First-principles data

Formula; Symmetry; Functional; Remark; Formation energy from the elements [eV/atom]
SSeSn4Te2; C2/m; MACE-MPA-0 (machine-learned potential); -; -0.36
C3Ge3NbSi5; P3m1; DFT (PBEsol); doubtful: it includes the strain energy of another functional's geometry; 0.14